DFT results

We ran r2SCAN+rVV10 on Rb₄I₇Cl (space group Amm2, #38) and found that its mean electron mass is 0.75 electron masses.
We ran r2SCAN on Pb4CdS3Se2 (space group I4mm) and found that its mean electron mass is 0.21 electron masses.
When Ac₂Cu₂O₂SeS (space group Imma, #74) is calculated with PBEsol, the mean electron mass is 0.44 electron masses.
When Cs2CaCl2IBr (space group Cmcm) is calculated with HSE06, the mean electron mass is 0.37 electron masses.
We ran LDA on CuAsSe2 (space group Pnma) (remark: doubtful: the gap is so narrow that the bands may be inverted) and found that its mean electron mass is 0.28 electron masses.
We ran r2SCAN on Li3VO4 (space group P2/c) and found that its mean electron mass is 3.38 electron masses.
We ran r2SCAN on SrLaAgTe₃ (space group P2₁/m, #11) and found that its mean electron mass is 0.44 electron masses.
We ran PBEsol on Al4GaN3As2 (space group P1) (remark: doubtful) and found that its mean electron mass is 0.29 electron masses.